Calculated properties

| Compound | Space group | Theory | Result |
|---|---|---|---|
| RuMnBaH₆ | Fdd2, #43 | r2SCAN | heat of formation -0.3 eV per atom |
| Gd2Ru6BC | Fm-3m | r2SCAN | magnetic moment per atom 1.4 μB/atom |